Computed values

| crystal | system | theory | remark | result |
|---|---|---|---|---|
| a Si dangling bond (backed by two N and one O) with added S near the interface of SiO2 on Si3N4 | 0.7 Å into the amorphous Si3N4 from interface 2 | r²SCAN | one site in one model; a lower structure may be missing; the same calculation in HSE06 missed its lab check | E(0/-1) − E_V, with E_V of amorphous Si3N4 1.16 eV |
| N-vacancy defect near the interface between Si3N4 and GaN(1-100) | 0.5 Å from interface 2 on the GaN side, at a site with 3 Ga and 1 Si nearest neighbours | HSE | one site in one model; this method missed its lab check | E(0/-1) − E_V, with E_V of amorphous Si3N4 1.43 eV; E_C − E_t (0/-1, a-Si3N4) 3.01 eV |
| interstitial H near the interface of amorphous Al2O3 on amorphous Si3N4 | 1.1 Å into the amorphous Si3N4 from interface 2, bonded to 1 O at charge +1, bonded to 1 Al + 1 Si at charge -1 | HISS | one site in one model; a metastable level in HSE06; its depth differs with its charge; the same calculation in HSE06 missed its lab check | E(+1/0) − E_V, with E_V of amorphous Si3N4 3.09 eV |